Computed values

Formula	Space group	Method	r2SCAN electronic specific heat coefficient γ, including any spin-orbit correction [mJ/(mol K²)]
Ti4CO	I41md	r2SCAN with the coupling to phonons	6.72